Simulation summary

compound & space group & system & method & mean atomic volume [A^3/atom] \\
\hline
CsScS2 & P3121 & - & DFT (r2SCAN) & 35.0 \\
VBiSr$_2$O$_6$ & Cmc2$_1$ & - & DFT (r2SCAN) & 16.6 \\
GaZnCo$_2$ & I4/mmm & - & DFT (r2SCAN) & 11.8 \\
Cu$_3$Ni$_5$W & Pmm2 & - & DFT (r2SCAN) & 11.3 \\
Pb$_2$Ba$_3$O$_3$ & I4/mmm & - & r2SCAN+rVV10 & 23.8 \\
Hf$_3$Te$_2$ & I4/mmm & spin-unpolarized & r2SCAN+rVV10 & 24.8 \\
Ga6AlTcSi8O28 & P1 & - & DFT (r2SCAN) & 11.0 \\
Pm$_{31}$CaN$_{31}$S & P1 & - & HSEsol & 16.3 \\